DFT results

## water-solvated [Mg(C2H6O7P2)(H2O)4] complex, octahedral, singlet, ligand bound by 2 phosphoryl O, protonated at alcohol O and phosphoryl O ×2; ligand, in any protonation state: 1-hydroxyethane-1,1-diphosphonate
B3LYP-D4/C-PCM with 12 explicit outer waters results
average bond distance between Mg and the phosphoryl O of the ligand: 2.070 Å
average magnesium–water bond length: 2.111 Å
total number of HBs donated to the outer solvating waters: 7
total number of HBs accepted from the outer solvating waters: 9

## [Mg(C2H4O7P2)(H2O)4]2- in aqueous media, octahedral, singlet, ligand bound by 2 phosphoryl O, protonated at alcohol O; ligand, in any protonation state: 1-hydroxyethane-1,1-diphosphonate
B3LYP-D4/C-PCM with 12 explicit outer waters results
average bond distance between Mg and the phosphoryl O of the ligand: 2.062 Å
average magnesium–water bond length: 2.117 Å
total number of HBs donated to the outer solvating waters: 3
total number of HBs accepted from the outer solvating waters: 9